1. initially clean Mo(110) with 7.2 F atoms added per nm², recoil ejection of MoF from the surface, outward-normal kick to the whole MoF group incl. shared ligands, 10 Mo-Mo, 1 Mo-F and 2 F-Mo bonds to the surface, Mo 1.40 Å below the highest atom, 0.84 nm² cell, 0 K, single trajectory at 9.206 eV recoil: r2SCAN molecular dynamics force pulling the MoF back (at 14.59 fs) 4.63 eV/Å, force pulling the MoF back (at 30.01 fs) 3.43 eV/Å, force pulling the MoF back (at 47.19 fs) 2.13 eV/Å, force pulling the MoF back (at 65.82 fs) 2.25 eV/Å, force pulling the MoF back (at 90.7 fs) 1.91 eV/Å, force pulling the MoF back (at 120.12 fs) 1.29 eV/Å